First-principles data

According to optPBE-vdW, HfZr3NbN5 (110) in I4mm, No. 107 (9.0 Å film) (remark: doubtful: the cells may differ in a second way, such as a distortion that only some of them made, so their differences needn't come from the stated change) has a density of states within about 0.2 eV of the Fermi level of 0.308 states/eV per atom.
At the r2SCAN level, TaW5Mo4 in P4/mmm, No. 123 (remark: doubtful) shows a density of states within about 0.2 eV of the Fermi level of 0.502 states/eV per atom.
At the PBEsol level, Hf2Zr2Nb3N7 (100) in C2/m, No. 12 (9.9 Å film) (remark: doubtful) shows a density of states within about 0.2 eV of the Fermi level of 0.446 states/eV per atom.
According to HSE06, La2Y2Ge2O (100) in I4/mmm, No. 139 (9.1 Å film) has a density of states within about 0.2 eV of the Fermi level of 0.692 states/eV per atom.